Calculated properties

| Compound | Symmetry | Theory | Remark | Formation energy [eV/atom] |
|---|---|---|---|---|
| MoSi3C4 | Pmm2 | DFT (r2SCAN) | - | 0.05 |
| Ga$_4$BNP$_4$ | Cm, monoclinic | OFR2 | doubtful: it includes the strain energy of another functional's geometry | -0.34 |
| Zr$_5$TaRu$_8$AlGa | P2/m, monoclinic | rev-vdW-DF2 | doubtful: it includes the strain energy of another functional's geometry | -0.64 |
| FePt$_4$ | I4/m, tetragonal | DFT (r2SCAN) | - | -0.19 |
| ordered CdS$_{0.75}$Te$_{0.25}$ | Cm, monoclinic | PET-OMAD-S+D3(BJ) (machine-learned potential) | - | -0.54 |
| MgPt$_2$Ga | P6$_3$/mmc, hexagonal | DFT (PBEsol) | - | -0.69 |
| ordered Sn$_{0.5}$Ge$_{0.5}$Se$_{0.25}$Te$_{0.75}$ | Cm, monoclinic | r²SCAN+rVV10 | doubtful: it includes the strain energy of another functional's geometry | -0.19 |
| BaPtZn | P63/mmc | DFT (r2SCAN) | - | -0.74 |
| Hf3Ga3AlTl5 | F222 | SevenNet-0 (machine-learned potential) | - | 0.05 |
| ordered In$_{0.6}$Al$_{0.2}$Ga$_{0.2}$Sb$_{0.2}$As$_{0.8}$ | Cm, monoclinic | DFT (PBEsol) | - | -0.21 |
| V$_2$CoNi$_3$ | C2, monoclinic | MACE-MPA-0 (machine-learned potential) | - | -0.17 |
| Sc$_2$Al$_4$As$_5$Se | C2, monoclinic | DFT (r2SCAN) | - | -0.73 |
| HfZr2TiN4 | P3m1 | DFT (r2SCAN) | - | -1.83 |
| Al6RuIrTa4 | P-3m1 | DFT (PBEsol) | - | -0.49 |
| Cs$_2$MgMnF$_6$ | P4/mmm, tetragonal | DFT (r2SCAN) | - | -3.25 |
| Hg2AlGa3Se4Te4 | C2 | DFT (r2SCAN) | - | -0.52 |